Calculations on CsIrP4O12 (P21) with r2SCAN yield a mean Bader charge (Cs) of 0.94 e, a mean Bader charge (Ir) of 1.62 e, a mean Bader charge (P) of 3.87 e and a mean Bader charge (O) of -1.50 e.
Calculations on MgSbS2Cl (C2/m) with r2SCAN+rVV10 yield a mean Bader charge (Mg) of 1.71 e, a mean Bader charge (Sb) of 1.34 e, a mean Bader charge (S) of -1.10 e and a mean Bader charge (Cl) of -0.85 e.
With r2SCAN, we obtain for RbUNbO6 (Imma) a mean Bader charge (Rb) of 0.93 e, a mean Bader charge (U) of 3.04 e, a mean Bader charge (Nb) of 2.93 e and a mean Bader charge (O) of -1.15 e.
Calculations on Ac3AlS6 (Cmc21) with r2SCAN+rVV10 yield a mean Bader charge (Al) of 2.34 e, a mean Bader charge (Ac) of 2.11 e and a mean Bader charge (S) of -1.44 e.
Calculations on the lanthanum iron boride La2FeB10 (Pbam) with r2SCAN yield a mean Bader charge (La) of 1.73 e, a mean Bader charge (Fe) of 0.31 e and a mean Bader charge (B) of -0.38 e.
With r2SCAN, we obtain for CuGe13Si17P (Pm) a mean Bader charge (Cu) of -0.05 e, a mean Bader charge (Ge) of -0.18 e, a mean Bader charge (Si) of 0.20 e and a mean Bader charge (P) of -0.98 e.
With r2SCAN, we obtain for Zr3Ti4 intermetallic (P63/m) a mean Bader charge (Zr) of 0.07 e and a mean Bader charge (Ti) of -0.04 e.
With r2SCAN+rVV10, we obtain for HgInBr (P4/nmm) a mean Bader charge (Hg) of -0.05 e, a mean Bader charge (In) of 0.73 e and a mean Bader charge (Br) of -0.67 e.
With r2SCAN, we obtain for Ba2Mg2Zn3 (C2/m) a mean Bader charge (Ba) of 0.92 e, a mean Bader charge (Mg) of 0.99 e and a mean Bader charge (Zn) of -1.27 e.
With r2SCAN, we obtain for the manganese iron germanide Mn4FeGe3 (P-31m) a mean Bader charge (Mn) of 0.53 e, a mean Bader charge (Fe) of 0.12 e and a mean Bader charge (Ge) of -0.74 e.
With r2SCAN, we obtain for Mg2Ag5In3 intermetallic (C2/m) a mean Bader charge (Mg) of 1.52 e, a mean Bader charge (Ag) of -0.59 e and a mean Bader charge (In) of -0.04 e.
With r2SCAN, we obtain for the iron phosphide FeP3 (Im-3) a mean Bader charge (Fe) of 0.45 e and a mean Bader charge (P) of -0.15 e.
Calculations on ZrPdAuGa (F-43m) with r2SCAN yield a mean Bader charge (Zr) of 1.76 e, a mean Bader charge (Pd) of -0.88 e, a mean Bader charge (Au) of -1.14 e and a mean Bader charge (Ga) of 0.26 e.
With r2SCAN, we obtain for La2CuZn3Ga4 intermetallic (P-4m2) a mean Bader charge (La) of 1.48 e, a mean Bader charge (Cu) of -0.43 e, a mean Bader charge (Zn) of -0.32 e and a mean Bader charge (Ga) of -0.39 e.
Calculations on the strontium nickel phosphide SrNi2P2 (P4/nmm) with r2SCAN yield a mean Bader charge (Sr) of 1.36 e, a mean Bader charge (Ni) of 0.02 e and a mean Bader charge (P) of -0.70 e.
With r2SCAN+rVV10, we obtain for C15H18N2O4 (P-1) a mean Bader charge (C) of 0.35 e, a mean Bader charge (H) of 0.06 e, a mean Bader charge (O) of -1.07 e and a mean Bader charge (N) of -0.97 e.